Calculated properties

crystal	symmetry	observed	functional	result
Tl2Cd2Ba	I4/mmm	-	r²SCAN	density 8.38 g/cm³; energy above competing phases 14 meV/atom; cohesive energy 2.00 eV/atom; states at Fermi level 0.49 per eV per atom
Be3Pd2Y	Cmmm	-	r²SCAN	density 6.64 g/cm³; energy above competing phases 13 meV/atom; states at Fermi level 0.38 per eV per atom
AlOsNaH6	P312	-	r2SCAN+rVV10	density 4.64 g/cm³; energy above competing phases -4 meV/atom; cohesive energy 3.30 eV/atom
NbKB2O6	Cm	-	optB86b-vdW	density 2.99 g/cm³; energy above competing phases 32 meV/atom
ferroelectric KH2PO4	-	KH2PO4 (I-42d): density 2.34 g/cm³ (single crystal, at 273 or 293 K)	r2SCAN+rVV10	density 2.40 g/cm³; energy above competing phases -25 meV/atom; cohesive energy 4.57 eV/atom
Na2Be(CN2)2	Pn-3m	-	PBEsol	density 1.53 g/cm³
Mg2ZnF6	P42/mnm	-	r²SCAN	density 3.80 g/cm³; energy above competing phases 1 meV/atom; cohesive energy 4.55 eV/atom
ThSe	Cmcm	ThSe (NaCl type, Fm-3m): density 10.18 g/cm³ (X-ray density, X-ray diffraction)	r²SCAN	density 10.19 g/cm³; cohesive energy 5.79 eV/atom; states at Fermi level 0.614 per eV per atom
PdRbCsC2	P3m1	-	r2SCAN+rVV10	density 4.24 g/cm³; energy above competing phases 20 meV/atom; cohesive energy 4.32 eV/atom
Tl2SeO3	P6_3	-	r2SCAN+rVV10	density 7.42 g/cm³; cohesive energy 3.55 eV/atom
Ti2Rh	I4/mmm	Ti2Rh (phase not stated): density 6.76 g/cm³	r²SCAN	density 7.23 g/cm³; cohesive energy 5.60 eV/atom; states at Fermi level 0.40 per eV per atom
HgF2	P-62m	-	r2SCAN+D4	density 10.39 g/cm³; energy above competing phases 11 meV/atom
BiAuLa	P6_3/mmc	-	r2SCAN+rVV10	density 10.74 g/cm³; energy above competing phases 30 meV/atom; cohesive energy 4.48 eV/atom; states at Fermi level 0.04 per eV per atom
LuAgS2	I41md	-	r²SCAN	density 6.85 g/cm³; energy above competing phases 22 meV/atom; cohesive energy 4.77 eV/atom
ordered Hf0.5Zr0.5Tc2	F-43m	-	PBEsol	density 11.08 g/cm³; states at Fermi level 1.20 per eV per atom
NiLi2Si	P4/nmm	-	r²SCAN	density 3.45 g/cm³; energy above competing phases 10 meV/atom; cohesive energy 3.49 eV/atom; states at Fermi level 0.37 per eV per atom
MgY2O4	Fd-3m	-	r²SCAN	density 4.41 g/cm³; energy above competing phases 189 meV/atom; cohesive energy 6.47 eV/atom
Zr5GeSb3	P63/mcm	-	r²SCAN	density 7.78 g/cm³; energy above competing phases -21 meV/atom; cohesive energy 5.33 eV/atom; states at Fermi level 0.49 per eV per atom
Al7Ni3CoLi3	R-3	-	r²SCAN	density 4.30 g/cm³; energy above competing phases 17 meV/atom; cohesive energy 3.94 eV/atom; states at Fermi level 0.30 per eV per atom
Tl2ZnS4	P21/m	-	r2SCAN+rVV10	density 5.96 g/cm³; energy above competing phases 87 meV/atom; cohesive energy 3.05 eV/atom
Nb2CO2	P-3m1	-	r2SCAN+rVV10	density 6.54 g/cm³; energy above competing phases 133 meV/atom; cohesive energy 7.23 eV/atom; states at Fermi level 0.19 per eV per atom
Ga2ReGe	P4_2/mnm	-	r²SCAN	density 9.02 g/cm³; energy above competing phases 24 meV/atom; cohesive energy 4.36 eV/atom
MgP	Fm-3m	-	PBEsol	density 2.48 g/cm³; states at Fermi level 0.72 per eV per atom
LiLa2N7	P-1	-	PBE	density 4.11 g/cm³; energy above competing phases 155 meV/atom; cohesive energy 5.11 eV/atom; states at Fermi level 0.25 per eV per atom
PdPrSb	P-6m2	-	r²SCAN	density 8.15 g/cm³; states at Fermi level 0.429 per eV per atom
NaAlH4	I-4	NaAlH4 (phase not stated): density 1.28 g/cm³ (experimental density, tetragonal)	r²SCAN	density 1.01 g/cm³; cohesive energy 2.49 eV/atom
L12 Ni3Fe	Pm-3m	-	r²SCAN	density 8.87 g/cm³; energy above competing phases -29 meV/atom; cohesive energy 4.79 eV/atom; states at Fermi level 0.61 per eV per atom
Sn2SrCl6	P2_12_12_1	-	r2SCAN+rVV10	density 3.86 g/cm³; cohesive energy 3.64 eV/atom
In2Te3Se2	Cmc2_1	-	r2SCAN+rVV10	density 5.63 g/cm³; energy above competing phases 13 meV/atom; cohesive energy 3.01 eV/atom
Bi2Th	P4/nmm	-	r2SCAN+rVV10	density 11.34 g/cm³; energy above competing phases -56 meV/atom; cohesive energy 4.53 eV/atom; states at Fermi level 0.35 per eV per atom
AlTeBr	Pca2_1	-	r2SCAN+rVV10	density 3.99 g/cm³; energy above competing phases 14 meV/atom; cohesive energy 3.43 eV/atom
CaAuBi	F-43m	-	r²SCAN	density 8.99 g/cm³; energy above competing phases -102 meV/atom; cohesive energy 3.41 eV/atom; states at Fermi level 0.09 per eV per atom